Compound	Symmetry	Functional	Remark	Result
SrYAgSe3	Cmcm	r2SCAN+rVV10	-	percent change of axes for 1 percent of volume (a) 0.26; percent change of axes for 1 percent of volume (b) 0.39; percent change of axes for 1 percent of volume (c) 0.36
anti-CdI2-type dititanium oxide	-	r2SCAN	-	percent change of axes for 1 percent of volume (a) 0.35; percent change of axes for 1 percent of volume (c) 0.30
YIr2Si2	I4/mmm, #139	r2SCAN	-	percent change of axes for 1 percent of volume (a) 0.30; percent change of axes for 1 percent of volume (c) 0.40
ZnAl10O16	R3m	r2SCAN	-	percent change of axes for 1 percent of volume (a) 0.31; percent change of axes for 1 percent of volume (c) 0.37
CaMn3(CO3)4	R32, #155	r2SCAN+U	-	percent change of axes for 1 percent of volume (a) 0.19; percent change of axes for 1 percent of volume (c) 0.61
SrCo2Ge2	I4/mmm, #139	r2SCAN	In frozen waves, with the same functional and other k-points, the mode nearest to the one at 123 cm⁻¹ lies at 134, so that frequency is doubtful	percent change of axes for 1 percent of volume (a) 0.24; percent change of axes for 1 percent of volume (c) 0.51
Y10RhAl3	P63/mmc, #194	r2SCAN	-	percent change of axes for 1 percent of volume (a) 0.39; percent change of axes for 1 percent of volume (c) 0.23
Zn2MnTa2O8	C2/c	r2SCAN+U	-	percent change of axes for 1 percent of volume (a) 0.49; percent change of axes for 1 percent of volume (b) 0.18; percent change of axes for 1 percent of volume (c) 0.33
zirconium oxide	P42/nmc, #137	r2SCAN	-	percent change of axes for 1 percent of volume (a) 0.24; percent change of axes for 1 percent of volume (c) 0.51
monoclinic MnSb2S4	-	r2SCAN+rVV10	-	percent change of axes for 1 percent of volume (a) 0.19; percent change of axes for 1 percent of volume (b) 0.05; percent change of axes for 1 percent of volume (c) 0.65
SbSiTe3	R-3, #148	r2SCAN+rVV10	-	percent change of axes for 1 percent of volume (a) 0.15; percent change of axes for 1 percent of volume (c) 0.70
lutetium oxysulfide	P-3m1, #164	r2SCAN	-	percent change of axes for 1 percent of volume (a) 0.32; percent change of axes for 1 percent of volume (c) 0.35
LaCoSi3	I4mm, #107	r2SCAN	-	percent change of axes for 1 percent of volume (a) 0.35; percent change of axes for 1 percent of volume (c) 0.29
Sr2CoMoO6	C2/m, #12	r2SCAN+U	-	percent change of axes for 1 percent of volume (a) 0.35; percent change of axes for 1 percent of volume (b) 0.35; percent change of axes for 1 percent of volume (c) 0.28
CuIn2AsTe2	I-4m2, #119	r2SCAN+rVV10	-	percent change of axes for 1 percent of volume (a) 0.34; percent change of axes for 1 percent of volume (c) 0.32
wolframite-type magnesium molybdate	-	r2SCAN	-	percent change of axes for 1 percent of volume (a) 0.33; percent change of axes for 1 percent of volume (b) 0.42; percent change of axes for 1 percent of volume (c) 0.25
Ge2TeSe	R3m	r2SCAN+rVV10	-	percent change of axes for 1 percent of volume (a) 0.12; percent change of axes for 1 percent of volume (c) 0.77
Fe3Pt2	P4/mmm, #123	r2SCAN	-	percent change of axes for 1 percent of volume (a) 0.30; percent change of axes for 1 percent of volume (c) 0.40
MgC2	P42/mnm	r2SCAN	-	percent change of axes for 1 percent of volume (a) 0.23; percent change of axes for 1 percent of volume (c) 0.54
Nb4CoP	P4/mcc, #124	r2SCAN	-	percent change of axes for 1 percent of volume (a) 0.34; percent change of axes for 1 percent of volume (c) 0.33
Y2PtN2	I4/mmm	r2SCAN	-	percent change of axes for 1 percent of volume (a) 0.37; percent change of axes for 1 percent of volume (c) 0.25
Ti4TaC5	I4/m, #87	r2SCAN	-	percent change of axes for 1 percent of volume (a) 0.33; percent change of axes for 1 percent of volume (c) 0.33
ScCu2	I4/mmm	r2SCAN	-	percent change of axes for 1 percent of volume (a) 0.36; percent change of axes for 1 percent of volume (c) 0.27
YIrO4	P21/c, #14	r2SCAN	-	percent change of axes for 1 percent of volume (a) 0.51; percent change of axes for 1 percent of volume (b) 0.21; percent change of axes for 1 percent of volume (c) 0.31
RbLi7Si2O8	C2/m, #12	r2SCAN	-	percent change of axes for 1 percent of volume (a) 0.37; percent change of axes for 1 percent of volume (b) 0.28; percent change of axes for 1 percent of volume (c) 0.35
Sr2CaO3	Fddd	r2SCAN	-	percent change of axes for 1 percent of volume (a) 0.33; percent change of axes for 1 percent of volume (b) 0.33; percent change of axes for 1 percent of volume (c) 0.33
langasite-type catangasite	-	r2SCAN	-	percent change of axes for 1 percent of volume (a) 0.40; percent change of axes for 1 percent of volume (c) 0.20
WMo2O6	P42/mnm	r2SCAN+U	-	percent change of axes for 1 percent of volume (a) 0.38; percent change of axes for 1 percent of volume (c) 0.25
arsenic(V) sulfide	Fdd2, #43	r2SCAN+rVV10	-	percent change of axes for 1 percent of volume (a) 0.40; percent change of axes for 1 percent of volume (b) 0.12; percent change of axes for 1 percent of volume (c) 0.49
β-divanadium nitride	P-31m, #162	r2SCAN	-	percent change of axes for 1 percent of volume (a) 0.34; percent change of axes for 1 percent of volume (c) 0.32
nickel monophosphide	Pbca, #61	r2SCAN	-	percent change of axes for 1 percent of volume (a) 0.38; percent change of axes for 1 percent of volume (b) 0.29; percent change of axes for 1 percent of volume (c) 0.33
BaCu2Se2	Pnma, #62	r2SCAN	-	percent change of axes for 1 percent of volume (a) 0.44; percent change of axes for 1 percent of volume (b) 0.30; percent change of axes for 1 percent of volume (c) 0.26